Simulation summary

At the DFT-r2SCAN level, Na2H8AsPO10 (Pm) (at 3 GPa) shows an a of 5.133 angstrom, a b-axis lattice constant of 6.901 angstrom, a cell length c of 5.682 angstrom, a crystal density of 2.642 g/cm^3, an avg. NN distance r_NN of 1.268 angstrom and a shortest O–neighbor distance in the first coordination shell of 0.979 angstrom.

At the DFT-PBE level, o-HfO₂ (Pca2₁) (+0.5% uniaxial strain parallel to [100]) shows an a of 5.294 angstrom, a b-axis lattice constant of 5.041 angstrom, a cell length c of 5.075 angstrom, a crystal density of 10.32 g/cm^3, an avg. NN distance r_NN of 2.067 angstrom and a shortest Hf–neighbor distance in the first coordination shell of 2.039 angstrom. In experiments on unstrained HfO2 (phase not stated), the density is 10.108 g/cm³ (X-ray diffraction).